Computed values

According to r2SCAN meta-GGA, a Ga atom (bonded to 4 O; 3.05 Å from the defect) at an O vacancy holding two H (charge 0; as two H on metals; the missing O was bonded to 1 In, 1 Ga and 1 Zn; nearest metals Zn at 2.1 Å, In at 2.1 Å, Zn at 2.7 Å, Ga at 3.0 Å and Ga at 3.1 Å) in amorphous InGaZnO4 (cooled at 3 K/ps) (remark: not checked against measurements; a learned potential made the glass; with the core hole its sign may differ) has a Ga 1s binding energy shift in the initial-state approximation, relative to the Ga mean in the pristine film of -0.31 eV and a ΔE_B(Ga 1s, initial state) with respect to the same site in the defect-free cell of -0.51 eV. According to r2SCAN meta-GGA, a Ga atom (with a share of the trapped electrons; neighbours O at 1.88, 1.97 and 1.99 Å; nearest metal Ga at 2.67 Å; 1.55 Å from the defect) at an O vacancy (charge 0; the missing O was bonded to 3 Ga; nearest metals Ga at 1.5 Å, Ga at 1.6 Å, Ga at 2.2 Å, Ga at 3.4 Å and Ga at 3.5 Å) in amorphous Ga2O3 (remark: not checked against measurements; a learned potential made the glass; with the core hole its sign may differ) has a Ga 1s binding energy shift in the initial-state approximation, relative to the Ga mean in the pristine film of -0.14 eV and a ΔE_B(Ga 1s, initial state) with respect to the same site in the defect-free cell of -0.25 eV. At the r2SCAN meta-GGA level, a Ga atom (bonded to 4 O; 3.26 Å from the defect) at interstitial H (charge -1; as H on metal; nearest metals Zn at 1.8 Å, In at 1.9 Å, In at 2.8 Å, Zn at 3.1 Å and Ga at 3.3 Å) in In-Ga-Zn oxide (amorphous, 3:1:2 metal atomic ratio) (remark: not checked against measurements; a learned potential made the glass; usually not the lowest form at this charge; without the cell's charged background, about 0.2 eV higher per unit of positive charge; with the core hole its sign may differ) shows a Ga 1s binding energy shift in the initial-state approximation, relative to the Ga mean in the pristine film of -0.25 eV and a ΔE_B(Ga 1s, initial state) with respect to the same site in the defect-free cell of 0.02 eV. At the r2SCAN meta-GGA level, a Ga atom (bonded to 4 O; 3.85 Å from the defect) at an O vacancy (charge +2; the missing O was bonded to 2 In and 2 Zn; nearest metals Zn at 2.5 Å, Zn at 2.5 Å, In at 2.5 Å, In at 3.0 Å and Zn at 3.1 Å) in In-Ga-Zn oxide (amorphous, 2:1:3 metal atomic ratio) (remark: not checked against measurements; a learned potential made the glass; without the cell's charged background, about 0.2 eV higher per unit of positive charge; with the core hole its sign may differ) shows a Ga 1s binding energy shift in the initial-state approximation, relative to the Ga mean in the pristine film of 0.13 eV and a ΔE_B(Ga 1s, initial state) with respect to the same site in the defect-free cell of -0.02 eV.